Calculated properties

## tetragonal Rb2KIrCl6 in I4/m
r2SCAN results
remark: doubtful: the cell is unstable against strain in DFT
elastic constant C11: 32.57 GPa
elastic constant C12: 20.87 GPa
elastic constant C13: 12.58 GPa
elastic constant C33: 46.49 GPa
elastic constant C44: -5.10 GPa

## tetragonal MnFe2Al2In in I4/mmm
LDA results
net spin moment: 0.65 Bohr magnetons per atom